formula, system, method, remark, thermodynamic charge-state transition energy (+3/+1) from the valence band top of In0.5Ga0.5As [eV], thermodynamic charge-state transition energy (+1/-1) from the valence band top of In0.5Ga0.5As [eV]
In vacancy near the Al2O3/As-terminated In0.5Ga0.5As(001) interface, "5.4 Å into In0.5Ga0.5As from interface 2, lower As-terminated (001) In0.5Ga0.5As against Al2O3, site bonded to 4 As", HISS, one site in one model; the defect moves or rebonds away from this site; the same calculation in HSE06 missed its lab check, 0.16, 0.39